HSE06 hybrid DFT predicts that a Zn_i center in CuAu-ordered GaAlAs2 in P-4m2 (an ordered alloy) (remark: a further charge may be stable; a lower state may be missing; this method missed its lab check) has a most positive stable charge of 2 e and a lowest stable defect charge state of 0.00 e.